Simulation summary

r2SCAN+rVV10 on r2SCAN geometries run on copper (space group Fm-3m), decohesion at a (100) layer of lithium atoms substituting for copper, 3.92 Li per nm² or 1 per 4 primitive cells of the plane, neutral cell, cut between atomic planes 1.79 Å apart (remark: the same calculation in r2SCAN missed its lab check) finished: change in relaxed ideal work of fracture per Li atom (energy at the new surface minus that in the bulk, negative if embrittling) = -0.74 eV, relative change in relaxed work of separation with respect to the pure crystal = -11.5 %